Q: What does BLYP give for Si3As4 [P-43m] (-4.5% uniaxial strain along [111])?
A: The V/N is 24 A^3/atom.